First-principles data

[r²SCAN] α-titanium (P63/mmc), Cd_Ti (remark: the same calculation in PBEsol missed its lab check): minimum principal component of the elastic dipole tensor (positive = expansive) = 0.9 eV, second-largest principal component of the elastic dipole tensor (positive if the defect expands the lattice) = 0.9 eV, maximum eigenvalue of the elastic dipole tensor Pij (positive = expansive) = 3.6 eV
[GGA-PBEsol] silicon, V_Si-Sn_Si, at the energy minimum of the migration path (remark: the same calculation in r2SCAN missed its lab check): lowest eigenvalue of the elastic dipole tensor in charge state -1, with the Fermi level at the VBM (positive for lattice expansion) = -19.5 eV, intermediate principal double-force moment of the defect (elastic dipole, positive = expansive), charge -1, Fermi level at the top of the valence band = -4.0 eV, largest eigenvalue of the defect force-dipole tensor at charge -1, with the Fermi level at the valence band edge (positive when the defect expands the lattice) = 0.9 eV
[GGA-PBEsol] boron nitride (F-43m), V_B-Ga_B, at the energy minimum of the migration path (remark: not checked against measurements): lowest eigenvalue of the elastic dipole tensor in charge state -3, with the Fermi level at the VBM (positive for lattice expansion) = 22.6 eV, intermediate principal double-force moment of the defect (elastic dipole, positive = expansive), charge -3, Fermi level at the top of the valence band = 33.2 eV, largest eigenvalue of the defect force-dipole tensor at charge -3, with the Fermi level at the valence band edge (positive when the defect expands the lattice) = 37.0 eV
[HSE] HZO (Pc), Zn_Hf, ordered phase of the alloy, minimum-energy defect configuration at each q (remark: not checked against measurements): lowest eigenvalue of the elastic dipole tensor in charge state -2, with the Fermi level at the VBM (positive for lattice expansion) = 0.2 eV, intermediate principal double-force moment of the defect (elastic dipole, positive = expansive), charge -2, Fermi level at the top of the valence band = 5.7 eV, largest eigenvalue of the defect force-dipole tensor at charge -2, with the Fermi level at the valence band edge (positive when the defect expands the lattice) = 7.8 eV
[HSE] monoclinic hafnia, H_i-C_O, global-minimum configuration found for each charge state (remark: not checked against measurements): lowest eigenvalue of the elastic dipole tensor in charge state +3, with the Fermi level at the VBM (positive for lattice expansion) = -0.4 eV, intermediate principal double-force moment of the defect (elastic dipole, positive = expansive), charge +3, Fermi level at the top of the valence band = 11.8 eV, largest eigenvalue of the defect force-dipole tensor at charge +3, with the Fermi level at the valence band edge (positive when the defect expands the lattice) = 15.0 eV
[HSE] sapphire (aluminum oxide), Cu_i, global-minimum configuration found for each charge state (remark: the supercell may bias an open shell's anisotropy; not checked against measurements): lowest eigenvalue of the elastic dipole tensor in charge state +3, with the Fermi level at the VBM (positive for lattice expansion) = 8.5 eV, intermediate principal double-force moment of the defect (elastic dipole, positive = expansive), charge +3, Fermi level at the top of the valence band = 8.5 eV, largest eigenvalue of the defect force-dipole tensor at charge +3, with the Fermi level at the valence band edge (positive when the defect expands the lattice) = 48.9 eV
[HSE] bixbyite In2O3 (Ia-3), Si on In's site next to a vacancy of O, in its lowest form at each charge (remark: not checked against measurements): lowest eigenvalue of the elastic dipole tensor in charge state +3, with the Fermi level at the VBM (positive for lattice expansion) = -11.7 eV, intermediate principal double-force moment of the defect (elastic dipole, positive = expansive), charge +3, Fermi level at the top of the valence band = -1.2 eV, largest eigenvalue of the defect force-dipole tensor at charge +3, with the Fermi level at the valence band edge (positive when the defect expands the lattice) = 3.2 eV
[r²SCAN] aluminum nitride, Ag_i, at the energy minimum of the migration path (remark: not checked against measurements): lowest eigenvalue of the elastic dipole tensor in charge state +1, with the Fermi level at the VBM (positive for lattice expansion) = 17.1 eV, intermediate principal double-force moment of the defect (elastic dipole, positive = expansive), charge +1, Fermi level at the top of the valence band = 18.7 eV, largest eigenvalue of the defect force-dipole tensor at charge +1, with the Fermi level at the valence band edge (positive when the defect expands the lattice) = 32.1 eV
[DD-r2SCAN] 4H-SiC (P63mc), interstitial C, in its lowest form at each charge (remark: the spin is unsure; not checked against measurements): lowest eigenvalue of the elastic dipole tensor in charge state 0 (positive for lattice expansion) = 11.4 eV, middle principal value of the elastic dipole tensor Pij at q = 0 (positive = expands the crystal) = 13.8 eV, largest principal value of the elastic dipole tensor in charge state 0 (positive for lattice expansion) = 32.9 eV
[DD-r2SCAN] wurtzite GaN (P63mc), Si on Ga's site next to interstitial H, in its lowest form at each charge (remark: not checked against measurements): lowest eigenvalue of the elastic dipole tensor in charge state 0 (positive for lattice expansion) = -6.2 eV, middle principal value of the elastic dipole tensor Pij at q = 0 (positive = expands the crystal) = -3.1 eV, largest principal value of the elastic dipole tensor in charge state 0 (positive for lattice expansion) = -0.7 eV
[GGA-PBEsol] molybdenum, V_Mo-Ti_Mo, at the energy minimum of the migration path (remark: a rival form or path lies close; this method missed its lab check): minimum principal component of the elastic dipole tensor (positive = expansive) = -10.8 eV, second-largest principal component of the elastic dipole tensor (positive if the defect expands the lattice) = -10.6 eV, maximum eigenvalue of the elastic dipole tensor Pij (positive = expansive) = -10.4 eV
[HSE] gallium arsenide, B_i, at the energy minimum of the migration path (remark: a rival form or path lies close; the same calculation in r2SCAN missed its lab check): lowest eigenvalue of the elastic dipole tensor in charge state +1, with the Fermi level at the VBM (positive for lattice expansion) = 0.7 eV, intermediate principal double-force moment of the defect (elastic dipole, positive = expansive), charge +1, Fermi level at the top of the valence band = 7.9 eV, largest eigenvalue of the defect force-dipole tensor at charge +1, with the Fermi level at the valence band edge (positive when the defect expands the lattice) = 16.6 eV
[DD-r2SCAN] zinc-blende boron arsenide, H_i-V_As, global-minimum configuration found for each charge state (remark: not checked against measurements): lowest eigenvalue of the elastic dipole tensor in charge state +1, with the Fermi level at the VBM (positive for lattice expansion) = 1.7 eV, intermediate principal double-force moment of the defect (elastic dipole, positive = expansive), charge +1, Fermi level at the top of the valence band = 1.7 eV, largest eigenvalue of the defect force-dipole tensor at charge +1, with the Fermi level at the valence band edge (positive when the defect expands the lattice) = 5.3 eV
[DD-r2SCAN] rutile SnO2 (P42/mnm), Mg on Sn's site, in its lowest form at each charge (remark: the supercell may bias an open shell's anisotropy; not checked against measurements): lowest eigenvalue of the elastic dipole tensor in charge state 0 (positive for lattice expansion) = -3.6 eV, middle principal value of the elastic dipole tensor Pij at q = 0 (positive = expands the crystal) = 0.6 eV, largest principal value of the elastic dipole tensor in charge state 0 (positive for lattice expansion) = 11.4 eV
[r²SCAN] α-quartz GeO2 (P3121), vacancy of Ge next to interstitial H, in its lowest form at each charge (remark: the supercell may bias an open shell's anisotropy; not checked against measurements): lowest eigenvalue of the elastic dipole tensor in charge state 0 (positive for lattice expansion) = -9.7 eV, middle principal value of the elastic dipole tensor Pij at q = 0 (positive = expands the crystal) = -2.5 eV, largest principal value of the elastic dipole tensor in charge state 0 (positive for lattice expansion) = 5.4 eV
[HSE] β-gallium(III) oxide (C2/m), K_i, at the energy minimum of the migration path (remark: a rival form or path lies close; not checked against measurements): lowest eigenvalue of the elastic dipole tensor in charge state +1, with the Fermi level at the VBM (positive for lattice expansion) = 18.8 eV, intermediate principal double-force moment of the defect (elastic dipole, positive = expansive), charge +1, Fermi level at the top of the valence band = 21.9 eV, largest eigenvalue of the defect force-dipole tensor at charge +1, with the Fermi level at the valence band edge (positive when the defect expands the lattice) = 34.0 eV
[HSE] alpha-quartz SiO2 (P3221), P on Si's site next to interstitial H, in its lowest form at each charge (remark: not checked against measurements): lowest eigenvalue of the elastic dipole tensor in charge state 0 (positive for lattice expansion) = -5.9 eV, middle principal value of the elastic dipole tensor Pij at q = 0 (positive = expands the crystal) = 2.9 eV, largest principal value of the elastic dipole tensor in charge state 0 (positive for lattice expansion) = 4.8 eV
[r²SCAN] cubic Y2O3 (Ia-3), interstitial H next to interstitial H, in its lowest form at each charge (remark: the pair may not be bound; not checked against measurements): lowest eigenvalue of the elastic dipole tensor in charge state +2, with the Fermi level at the VBM (positive for lattice expansion) = 3.3 eV, intermediate principal double-force moment of the defect (elastic dipole, positive = expansive), charge +2, Fermi level at the top of the valence band = 4.9 eV, largest eigenvalue of the defect force-dipole tensor at charge +2, with the Fermi level at the valence band edge (positive when the defect expands the lattice) = 8.2 eV
[RPBE] hcp cobalt (P63/mmc), Cd_Co (remark: this method missed its lab check): minimum principal component of the elastic dipole tensor (positive = expansive) = 10.5 eV, second-largest principal component of the elastic dipole tensor (positive if the defect expands the lattice) = 10.5 eV, maximum eigenvalue of the elastic dipole tensor Pij (positive = expansive) = 11.0 eV
[r²SCAN] β-Si3N4 (P63/m), C on Si's site next to P on Si's site, in its lowest form at each charge (remark: not checked against measurements): lowest eigenvalue of the elastic dipole tensor in charge state -1, with the Fermi level at the VBM (positive for lattice expansion) = -12.4 eV, intermediate principal double-force moment of the defect (elastic dipole, positive = expansive), charge -1, Fermi level at the top of the valence band = -12.1 eV, largest eigenvalue of the defect force-dipole tensor at charge -1, with the Fermi level at the valence band edge (positive when the defect expands the lattice) = 1.0 eV
[HSE] gallium phosphide, Ge_P, global-minimum configuration found for each charge state (remark: not checked against measurements): lowest eigenvalue of the elastic dipole tensor in charge state 0 (positive for lattice expansion) = -0.1 eV, middle principal value of the elastic dipole tensor Pij at q = 0 (positive = expands the crystal) = 5.6 eV, largest principal value of the elastic dipole tensor in charge state 0 (positive for lattice expansion) = 5.6 eV
[HSE] IGZO (P2/m), V_O-N_O, ordered-cation model, ground-state structure for each q (remark: the pair may not be bound; the supercell may bias an open shell's anisotropy; not checked against measurements): lowest eigenvalue of the elastic dipole tensor in charge state +2, with the Fermi level at the VBM (positive for lattice expansion) = 4.3 eV, intermediate principal double-force moment of the defect (elastic dipole, positive = expansive), charge +2, Fermi level at the top of the valence band = 7.1 eV, largest eigenvalue of the defect force-dipole tensor at charge +2, with the Fermi level at the valence band edge (positive when the defect expands the lattice) = 15.2 eV
[HSE] monoclinic ZrO2 (P21/c), Cu on Zr's site, in its lowest form at each charge (remark: not checked against measurements): lowest eigenvalue of the elastic dipole tensor in charge state -3, with the Fermi level at the VBM (positive for lattice expansion) = 1.7 eV, intermediate principal double-force moment of the defect (elastic dipole, positive = expansive), charge -3, Fermi level at the top of the valence band = 8.4 eV, largest eigenvalue of the defect force-dipole tensor at charge -3, with the Fermi level at the valence band edge (positive when the defect expands the lattice) = 17.6 eV
[HSE] zinc-blende SiGe (F-43m), V_Si-V_Ge, ordered phase of the alloy, minimum-energy defect configuration at each q (remark: the spin is unsure; not checked against measurements): lowest eigenvalue of the elastic dipole tensor in charge state -1, with the Fermi level at the VBM (positive for lattice expansion) = -38.3 eV, intermediate principal double-force moment of the defect (elastic dipole, positive = expansive), charge -1, Fermi level at the top of the valence band = -11.4 eV, largest eigenvalue of the defect force-dipole tensor at charge -1, with the Fermi level at the valence band edge (positive when the defect expands the lattice) = -5.9 eV
[r²SCAN] disilicon dinitride oxide (Cmc21), Co_Si, global-minimum configuration found for each charge state (remark: the supercell may bias an open shell's anisotropy; not checked against measurements): lowest eigenvalue of the elastic dipole tensor in charge state -1, with the Fermi level at the VBM (positive for lattice expansion) = 5.4 eV, intermediate principal double-force moment of the defect (elastic dipole, positive = expansive), charge -1, Fermi level at the top of the valence band = 10.1 eV, largest eigenvalue of the defect force-dipole tensor at charge -1, with the Fermi level at the valence band edge (positive when the defect expands the lattice) = 12.2 eV
[DD-r2SCAN] wurtzite ZnO (P63mc), Cu on Zn's site next to F on O's site, in its lowest form at each charge (remark: not checked against measurements): lowest eigenvalue of the elastic dipole tensor in charge state 0 (positive for lattice expansion) = 3.6 eV, middle principal value of the elastic dipole tensor Pij at q = 0 (positive = expands the crystal) = 5.8 eV, largest principal value of the elastic dipole tensor in charge state 0 (positive for lattice expansion) = 6.1 eV
[HSEsol] zircon (ZrSiO4), V_Si, global-minimum configuration found for each charge state (remark: a doubtful state; the supercell may bias an open shell's anisotropy; not checked against measurements): lowest eigenvalue of the elastic dipole tensor in charge state -1, with the Fermi level at the VBM (positive for lattice expansion) = -3.9 eV, intermediate principal double-force moment of the defect (elastic dipole, positive = expansive), charge -1, Fermi level at the top of the valence band = 6.5 eV, largest eigenvalue of the defect force-dipole tensor at charge -1, with the Fermi level at the valence band edge (positive when the defect expands the lattice) = 12.3 eV
[GGA-PBEsol] germanium, Zr_i, at the energy minimum of the migration path (remark: the same calculation in r2SCAN missed its lab check): lowest eigenvalue of the elastic dipole tensor in charge state +2, with the Fermi level at the VBM (positive for lattice expansion) = 10.1 eV, intermediate principal double-force moment of the defect (elastic dipole, positive = expansive), charge +2, Fermi level at the top of the valence band = 10.1 eV, largest eigenvalue of the defect force-dipole tensor at charge +2, with the Fermi level at the valence band edge (positive when the defect expands the lattice) = 13.1 eV
[DD-r2SCAN] magnesium oxide, V_Mg-F_O, global-minimum configuration found for each charge state (remark: the supercell may bias an open shell's anisotropy; not checked against measurements): lowest eigenvalue of the elastic dipole tensor in charge state 0 (positive for lattice expansion) = -0.8 eV, middle principal value of the elastic dipole tensor Pij at q = 0 (positive = expands the crystal) = 3.7 eV, largest principal value of the elastic dipole tensor in charge state 0 (positive for lattice expansion) = 3.7 eV
[DD-r2SCAN] cubic scandia (Ia-3), F_O, global-minimum configuration found for each charge state (remark: the supercell may bias an open shell's anisotropy; not checked against measurements): lowest eigenvalue of the elastic dipole tensor in charge state 0 (positive for lattice expansion) = 3.4 eV, middle principal value of the elastic dipole tensor Pij at q = 0 (positive = expands the crystal) = 4.5 eV, largest principal value of the elastic dipole tensor in charge state 0 (positive for lattice expansion) = 5.0 eV
[r²SCAN] hafnium silicate (I41/amd), H_i-H_i, global-minimum configuration found for each charge state (remark: not checked against measurements): lowest eigenvalue of the elastic dipole tensor in charge state -2, with the Fermi level at the VBM (positive for lattice expansion) = -1.6 eV, intermediate principal double-force moment of the defect (elastic dipole, positive = expansive), charge -2, Fermi level at the top of the valence band = 5.3 eV, largest eigenvalue of the defect force-dipole tensor at charge -2, with the Fermi level at the valence band edge (positive when the defect expands the lattice) = 22.4 eV